Simulation summary

According to DFT-r2SCAN, cubic Si (Fd-3m) (in shear on (001) along [100], other stresses relaxed) has a length of the most stretched Si–Si bond at 0% shear strain of 2.356 Å, a length of the most stretched Si–Si bond at 1.4% shear strain of 2.361 Å, a length of the most stretched Si–Si bond at 3.5% shear strain of 2.370 Å, a length of the most stretched Si–Si bond at 7% shear strain of 2.385 Å, a length of the most stretched Si–Si bond at 10.5% shear strain of 2.400 Å and a length of the most stretched Si–Si bond at 14% shear strain of 2.411 Å.